N on O's site in amorphous In-Zn oxide (In:Zn = 5:1), at an O site originally bonded to Zn at 1.86 Å, Zn at 1.98 Å, In at 2.04 Å by r2SCAN (remark: a learned potential made the glass; not checked against measurements, and a related check on crystals missed; a single hole may be bound too weakly; one site in one model; in a larger cell the conduction band may take its electrons) → effective correlation energy U 0.98 eV
ZrO2 in the tetragonal P42/nmc structure with Sc replacing 6.25% of the cations and F replacing 3.12% of the anions, σ = 0, single SQS configuration, Zr30Sc2O62F2 by PBEsol (remark: not checked against measurements) → shortest edge of the pseudocubic cell 5.071 Å, middle edge of the pseudocubic cell 5.071 Å, longest edge of the pseudocubic cell 5.179 Å
the gas-phase abstraction Al(C2H5)3 + OH → Al(C2H4)(C2H5)2 + H2O by ωB97X-D3(BJ) → Hirshfeld charge on the Al in the first product 0.48 e, O-H distance (new bond in the second product) 0.96 Å, O-H Mayer bond order (new bond in the second product) 1.00, Hirshfeld charge on the O in the second product -0.33 e
Pt(CH3)2* dissociation to Pt(CH2)(CH3)* + H* on Si-terminated PtSi(011) (cell axes ordered b < a < c) by harmonic transition-state theory on RPBE//rev-vdW-DF2 → log10 of the backward rate constant in s⁻¹ (300 °C, per site at unit coverages) -3.0
SiMeCl3 adsorbed on bare TiN(100), coverage 0.86 per nm², intact by rev-vdW-DF2 (remark: the same calculation in r2SCAN+rVV10 missed its lab check; at best metastable, as a reacted form is lower in r2SCAN+rVV10) → adsorption energy (negative if bound) -1.51 eV
amorphous In3GaZn2O8 capped with amorphous HfO2, Zn atom (bonded to 4 O at 1.94 to 2.04 Å; 2.3 Å into the amorphous In3GaZn2O8 from the interface) in a stack by HSE06 ΔSCF (remark: atoms' shifts narrowly missed their lab check; one small model of the interface) → core-level Zn 2p binding-energy shift (relative to the mean line inside the amorphous In3GaZn2O8) 0.19 eV
Mo3Si film grown by thermal ALD from sequential MoO2Br2 and SiH3N(CH3)2 exposures, in that order, on Si-terminated Mo3Si(110), doses: 10 Pa for 2 s then 100 Pa for 10 s, with 5 s purges by a mean-field microkinetic model on RPBE//rev-vdW-DF2 (worse than guessing on published processes) (remark: this model missed its lab check; some by-products' volatility is assumed; saturation is unsure, as dense layers rebuild the surface; no growth of Mo3Si, with solid SiO2 favoured; that may be false, as this functional puts deposition too far uphill) → net Mo growth per cycle (100 °C) 0.00 atoms/nm², net Si growth per cycle (100 °C) 0.00 atoms/nm², net Mo growth per cycle (200 °C) 0.00 atoms/nm², net Si growth per cycle (200 °C) 0.00 atoms/nm², net Mo growth per cycle (300 °C) 0.00 atoms/nm², net Si growth per cycle (300 °C) 0.00 atoms/nm²
amorphous phase of In-Ga-Zn-O with 3:1:2 cation stoichiometry, O atom (bonded to 2 In and 1 Ga; 3.72 Å from the defect) at interstitial H (charge -1; as H on metal; nearest metals Zn at 1.7 Å, In at 2.0 Å, Ga at 2.9 Å, Zn at 2.9 Å and Zn at 3.2 Å) by r2SCAN (remark: such values missed their lab check; a learned potential made the glass; usually not the lowest form at this charge) → quadrupole coupling C_Q of ¹⁷O 5.00 MHz, field-gradient asymmetry η 0.45
an isolated pair of neutral B atoms, lowest electronic state found, relative to the separate atoms by scalar-relativistic PBE0 (remark: not checked against measurements) → interaction energy (1.2 Å apart) -0.512 eV, interaction energy (1.3 Å apart) -2.230 eV
the second transition state in the aqueous cleavage of the Si-O bond of Si(OH)3-OGa(OH)2(H2O) (a cluster model of a silicate of Ga) by water (helped by H3PO4), 3 further explicit waters, etchant at 1 mol/L, associative path; at this point: 2 H transfers by B3LYP-D4/C-PCM → Si-O distance (bond to the leaving group) 1.681 Å, magnitude of the imaginary frequency 655 cm-1
gas-phase reaction SiH3(NHtBu) → SiH3 + NHtBu by a collision-limit estimate on CCSD(T)//PBE0-D3(BJ) (remark: not checked against measurements) → log10 of an upper bound on the high-pressure rate constant in s⁻¹ (200 °C) -25.4, log10 of an upper bound on the high-pressure rate constant in s⁻¹ (300 °C) -17.7, log10 of an upper bound on the high-pressure rate constant in s⁻¹ (400 °C) -12.3
Si(100)-(2×1), with one Cl on each dimer atom, after replacing 3.4 Cl per nm² by F, removal of one surface atom as SiF2(g), 1.18 nm² cell by r²SCAN+rVV10 (remark: not checked against measurements; an upper bound) → removal energy (at the easiest site found, with any ligands taken from the surface) 5.29 eV
SiF4 adsorbed on α-cristobalite SiO2(101) with 2.4 OSiMe3 and 2.4 OH per nm², coverage 0.61 per nm², reacted: split into SiCH3F3 (with CH3 from the surface, unbound) and F (on Si), 1 Si-F bond opened by rev-vdW-DF2//r²SCAN+rVV10 (remark: not checked against measurements; one of several forms of this termination; other products may be lower) → reactive adsorption energy from the gas (negative if exothermic) -0.93 eV
the aqueous cleavage of the Si-O bond of Si(OSiH3)2(OCH3)-OSiH3 (a cluster model of SiO2) by water (helped by H3PO4), 3 further explicit waters, etchant at 1 mol/L, associative path by r²SCAN-D4/SMD//B3LYP-D4 (remark: this method missed its lab check) → Gibbs energy barrier at 25 °C (largest rise from the reactants or any minimum reached first) 97.4 kJ/mol, log10 of the Eyring rate per bond in s⁻¹ (25 °C, 1 mol/L of etchant) -4.3
YF3(010), ligand transfer F* + BCl3 → Cl* + BFCl2, which hands Cl to a top Y atom (originally bonded to 8 F), 1.66 nm² cell by HSE06-D3(BJ)//r²SCAN+rVV10 (remark: r2SCAN+rVV10 missed its lab check on barriers; a lower path may exist; the saddle may be that of another motion) → activation barrier (from the adsorbed state) 0.24 eV, transition-state energy (relative to the separated reactants) -0.74 eV, reverse barrier (from the adsorbed products) 0.11 eV, overall barrier (largest rise from any state to a later one, desorption included) 0.44 eV
SiO2 on biaxially strained Si0.75Ge0.25(001) (in-plane lattice constant of Si), Si dangling bond (backed by two Si and one Ge, a model of the Pb1 centre) near the interface, 1.0 Å into the Si0.75Ge0.25 from interface 1, total charge 0, reaction: Si-H + H2O → Si-OH + H2 by r2SCAN (remark: one path at one site in one model; not checked against measurements) → forward barrier 2.07 eV
AlN(0001) with NH2 and NH3 coadsorbed on first-layer Al at fractional coverages of 0.75 and 0.25, respectively, etch step *Al + *NH2 + HI(g) → *Al-I + NH3(g) (HI turning NH2 into NH3), lateral cell size: 1.00 nm² by r²SCAN+rVV10 (remark: one edge is a state of the slab's back; the polar slab has an unscreened field) → highest occupied level of the slab (before the step, relative to vacuum) -5.24 eV, lowest unoccupied level of the slab (before the step, relative to vacuum) -2.39 eV
CH2CNHCH* → CH2CNHC* + H* on Co(0001) by harmonic transition-state theory on r²SCAN+rVV10//rev-vdW-DF2 (remark: the same calculation in rev-vdW-DF2 missed its lab check on barriers) → log10 of the forward rate constant in s⁻¹ (200 °C) 5.6, log10 of the forward rate constant in s⁻¹ (300 °C) 6.9, log10 of the forward rate constant in s⁻¹ (400 °C) 7.8, log10 of the backward rate constant in s⁻¹ (300 °C, per site at unit coverages) 7.9
monoclinic Ni13Ga9 in C2/m, crystal structure from r²SCAN, cell edges b, c, a in order of increasing length by PBEsol + Boltzmann transport with a constant relaxation time (remark: the same calculation in r2SCAN missed its lab check on Hall coefficients for a constant mean free path) → ordinary weak-field Hall coefficient at 295 K (negative if electron-like) (averaged over directions) -0.069 ×10⁻¹⁰ m³/C
elementary step CF* -> C* + F* on the W(110) surface by RPBE//rev-vdW-DF2 (remark: not checked against measurements) → reaction energy (each species adsorbed separately) -1.05 eV
amorphous phase of In-Ga-Zn-O with 1:1:2 cation stoichiometry, In atom (bonded to 5 O; to 6 O without the defect; 3.50 Å from the defect) at an O vacancy (charge 0; the missing O was bonded to 2 In and 2 Zn; nearest metals Zn at 1.7 Å, In at 1.8 Å, In at 2.5 Å, Zn at 2.6 Å and Zn at 3.5 Å) by r2SCAN (remark: such values missed their lab check, which had only other elements; a learned potential made the glass) → quadrupole coupling C_Q of ¹¹⁵In 195 MHz, field-gradient asymmetry η 0.61
β-Si3N4(0001) functionalized with NH2 at 6.0/nm² and NH at 6.0/nm², band of the symmetric N-C stretch of CH3 bonded to N (mixed with the rock of CH3 bonded to N; one mode per cell) at the reacting site after the step N-H* + SiMe2(NMe2)2 → N-SiMe2(NMe2)* + HNMe2, slab model with a cell area of 1.5 nm² by PBEsol (remark: such values missed their lab check in r2SCAN+rVV10; the product may have lower forms) → harmonic wavenumber 978 cm-1
zinc blende ZnO with Li on 25% of the cation sites and Sc on 25% of the cation sites, stress-free, one quasi-random Zn24Li12Sc12O48 cell by r²SCAN+rVV10 → volume per cation site 23.86 Å³
surface step MoO2I2* + B* → MoO2I* + BI* on the (321) face of molybdenum by RPBE//rev-vdW-DF2 (remark: only an estimate, as no saddle converged; the top lies below the separated reactants or products) → activation barrier from the separately adsorbed reactants 0.30 eV
bare a-InGaZnO4, C atom (in C2H5O; bonded to 2 H, O and C) of reacted Si(OEt)4 (split into C6H15O3Si (on O and Zn) and C2H5O (on Zn)), surface coverage 0.86 nm⁻² by r²SCAN on r²SCAN+rVV10 geometries (remark: one small patch, and a learned potential made the glass; other products may be lower) → Bader charge of C (ground state) 0.64 e, Bader charge of C (with the core hole, counting its charge) -0.57 e, adsorbate's gain of Bader electrons with the core hole (which overstates the charge transfer) 0.17
H atom loss from gaseous SiH2F2 to form SiHF2 by PBE0-D3(BJ)//ωB97X-D3(BJ) (remark: not checked against measurements) → bond dissociation energy at 0 K 3.86 eV
4H-SiC in P63mc, interstitial C next to interstitial H, 4H polytype, charge 0, spin 1/2, about Cs symmetry, nucleus: Si with 4 C at 1.78 to 1.90 Å, 1.78 Å from the atom with the most spin by HSE06 → net spin on the atom (in its Voronoi cell) 0.031 electrons, net s spin on the atom (in its PAW sphere) -0.003 electrons, net p spin on the atom (in its PAW sphere) -0.004 electrons, net d spin on the atom (in its PAW sphere) 0.015 electrons
the reaction SiCl2CH2CHCH2* → SiClCH2CHCH2* + Cl* on Si-terminated MnP-type RhSi(011) (axes b < a < c) by RPBE//rev-vdW-DF2 (remark: no saddle, as the path falls straight to the products) → energy of the proposed path's top above the adsorbed reactant 0.06 eV
reaction CH3CF3(g) + e⁻ → CH3CF2(g) + F⁻(g), parent molecule: 1,1,1-trifluoroethane by PBE0-D3(BJ)//ωB97X-D3(BJ) (remark: not checked against measurements) → thermochemical threshold energy at 0 K 2.05 eV
a-InZnO (In:Zn = 2:1), In atom (bonded to 5 O; 2.58 Å from the defect) at an O vacancy (charge +2; the missing O was bonded to 4 In; nearest metals In at 2.0 Å, In at 2.1 Å, In at 2.3 Å, In at 2.6 Å and In at 3.4 Å) by LAK on r²SCAN geometries (remark: such values missed their lab check, which had only other elements; a learned potential made the glass; the sign means little, as η is near 1) → quadrupole coupling C_Q of ¹¹⁵In -162 MHz
the second transition state in the aqueous cleavage of the Si-O bond of SiF3-OSi(CH3)3 (a cluster model of a silylated oxide or low-k film) by acid hydrolysis with H3O⁺, 3 further explicit waters, etchant at 1 mol/L, associative path; at this point: H transfer by B3LYP-D4/C-PCM → Si-O distance (bond to the leaving group) 1.646 Å, magnitude of the imaginary frequency 63 cm-1
InGaZnO4 (R3m) with Sb on 11.1% of the Ga sites (1.4×10²¹ cm⁻³), crystal with Ga and Zn in separate layers, periodic array of neutral dopants, at the undoped r2SCAN lattice, no spin-orbit coupling by LAK on r²SCAN geometries (remark: not checked against measurements; the conduction band edge is ill-defined) → shift on doping of the lowest level into which the conduction band edge splits -0.764 eV, spectral weight of the lowest level into which the conduction band edge splits 66 %, shift on doping of the second-lowest level into which the conduction band edge splits 0.926 eV, spectral weight of the second-lowest level into which the conduction band edge splits 33 %